With r2SCAN meta-GGA, we obtain for the hydrogen interstitial in theta-tantalum mononitride a H binding energy (one added atom) of -1.08 eV, a ΔV_rel(H_i) of 2.5 Å3 and a change in total magnetic moment of the cell on adding one H atom of 0.00 Bohr magnetons.

With r2SCAN meta-GGA, we obtain for the hydrogen interstitial in rhombohedral Cu2Zn15Zr2 [#166] a H binding energy (one added atom) of -0.26 eV, a ΔV_rel(H_i) of 1.7 Å3 and a change in total magnetic moment of the cell on adding one H atom of 0.00 Bohr magnetons.

With r2SCAN meta-GGA, we obtain for interstitial H in cubic NiP2 [Pa-3] a H binding energy (one added atom) of -0.98 eV and a ΔV_rel(H_i) of 5.8 Å3.

Calculations on interstitial H in Ta8MoN9 [R3m] with r2SCAN meta-GGA yield a H binding energy (one added atom) of -1.41 eV, a ΔV_rel(H_i) of 2.8 Å3 and a change in total magnetic moment of the cell on adding one H atom of 0.00 Bohr magnetons.

With r2SCAN meta-GGA, we obtain for the hydrogen interstitial in monoclinic Mg21N30Ta10 [#8] a H binding energy (one added atom) of -1.38 eV, a ΔV_rel(H_i) of 8.4 Å3 and a change in total magnetic moment of the cell on adding one H atom of 0.00 Bohr magnetons.

Calculations on the hydrogen interstitial in tetragonal Si37Tc11W9Zn3 [#75] with r2SCAN meta-GGA yield a H binding energy (one added atom) of -1.55 eV, a ΔV_rel(H_i) of 4.3 Å3 and a change in total magnetic moment of the cell on adding one H atom of 0.00 Bohr magnetons.

With DFT-LDA, we obtain for the hydrogen interstitial in orthorhombic Ga5In7Sn3Zr5 [#22] a H binding energy (one added atom) of -0.50 eV, a ΔV_rel(H_i) of 3.7 Å3 and a change in total magnetic moment of the cell on adding one H atom of 0.00 Bohr magnetons.

Calculations on interstitial H in ScV5C5 [P2/m] with r2SCAN meta-GGA yield a H binding energy (one added atom) of 1.25 eV, a ΔV_rel(H_i) of 0.4 Å3 and a change in total magnetic moment of the cell on adding one H atom of 0.00 Bohr magnetons.

Calculations on the hydrogen interstitial in tetragonal In2Mg4N [#141] with r2SCAN meta-GGA yield a H binding energy (one added atom) of -0.67 eV, a ΔV_rel(H_i) of 2.2 Å3 and a change in total magnetic moment of the cell on adding one H atom of 0.00 Bohr magnetons.

With r2SCAN meta-GGA, we obtain for the hydrogen interstitial in orthorhombic Ba6In3Mg20 [#44] a H binding energy (one added atom) of 0.93 eV, a ΔV_rel(H_i) of -10.3 Å3 and a change in total magnetic moment of the cell on adding one H atom of -0.93 Bohr magnetons.

With r2SCAN meta-GGA, we obtain for the hydrogen interstitial in cubic Ga3Ge4Pt3 [#229] a H binding energy (one added atom) of -1.03 eV, a ΔV_rel(H_i) of 5.5 Å3 and a change in total magnetic moment of the cell on adding one H atom of 0.00 Bohr magnetons.

Calculations on interstitial H in LiGaSn [P63mc] with r2SCAN meta-GGA (remark: in a cell of 18 atoms) yield a H binding energy (one added atom) of -1.01 eV and a ΔV_rel(H_i) of 12.7 Å3.